Simulation summary

According to DFT-PBEsol, Pb3ZrTiSnO9 [Cm] (-0.5% biaxial strain in the (010) plane) has a hole effective mass mh* harmonically averaged over directions of 0.677 m0, an E_strain of 0.586 meV atom⁻¹ and a mean in-plane stress (negative in compression) of -1.078 GPa. According to DFT-r2SCAN, Cd2GeO4 [I4/mmm] (remark: doubtful: two programs disagree under PBEsol) has an optical absorption threshold at 10 per micron of 3.179 eV. According to DFT-PBEsol, LiNbO3-type magnesium titanate [R3c, No. 161] (under biaxial strain of +2% in the (0001) plane, other dimensions fixed) has a calculated minimum vertical band gap of 3.602 eV. As measured, unstrained MgTiO3 (geikielite, R-3) has a band gap of 3.7 eV. At the DFT (LDA) level, Fe₇Ni intermetallic [I4/mmm, No. 139] shows a V/N of 10.4 Å³ per atom. At the vdW-DF2 level, CrFe₄Rh intermetallic [F4̄3m, No. 216] (remark: doubtful: it includes the strain energy of another functional's geometry) shows an E_f of 0.12 eV atom⁻¹. According to optB88-vdW, Ti₂ReGa₂ intermetallic [P4/mbm, No. 127] has a density of electronic states g(E) within roughly 0.2 eV on either side of the Fermi level of 0.409 states/eV per atom. According to DFT-PBEsol, Nb₃WMo₃ intermetallic [Fmm2, No. 42] (uniaxial [010] strain of -0.75%) has a density of electronic states g(E) within roughly 0.2 eV on either side of the Fermi level of 0.596 states/eV per atom, an E_strain of 0.714 meV atom⁻¹ and a uniaxial stress (tension positive) of -1.808 GPa. At the DFT-PBEsol level, Mg₃SSe₂ [P3m1, No. 156] shows a hole effective mass mh* harmonically averaged over directions of 0.702 m0. At the DFT-r2SCAN level, SrPdPO₆ [P312, No. 149] shows a bulk modulus B of 123 GPa. At the DFT-PBEsol level, Hg₃STe₂ [C2, No. 5] (C2 atomic arrangement with 48% mixed pairs) shows a calculated E_gap of 0.31 eV. At the optB88-vdW level, RhAgNiAl₅ intermetallic [P3m1, No. 156] (under an applied pressure of 6 GPa) shows a density of electronic states g(E) within roughly 0.2 eV on either side of the Fermi level of 0.221 states/eV per atom. According to DFT-HSE06, Sr₃MgFe₂O₉ (strontium magnesium iron oxide) [P3̄m1, No. 164] (-4.5% equibiaxial strain in (0001)) has a calculated minimum vertical band gap of 1.997 eV and a largest local spin magnetic moment μ_spin of 2.683 μB. According to MGGAC, HfTi₂PdNi₃P₄ [Pm, No. 6] (under biaxial strain of +2% in the (001) plane, other dimensions fixed) has a density of electronic states g(E) within roughly 0.4 eV on either side of the Fermi level of 0.346 states/eV per atom. At the HSE06+D3 level, HfSnS₄ (hafnium tin sulfide) [C2/m, No. 12] (+3% equibiaxial strain in (100)) shows a calculated E_gap of 0.91 eV. According to DFT-r2SCAN, germanium ditelluride (GeTe₂) [Pa3̄, No. 205] (remark: doubtful) has a density of electronic states g(E) within roughly 0.4 eV on either side of the Fermi level of 0.437 states/eV per atom. At the DFT-HSE06 level, Ca₃SiN₃ [R3̄, No. 148] shows a mass density of 2.933 g/cm3, a ⟨dNN⟩ of 2.042 angstrom, an a of 9.057 angstrom, a cell length c of 9.102 angstrom and an average Ca-site bond length (5 nearest neighbors) of 2.491 angstrom.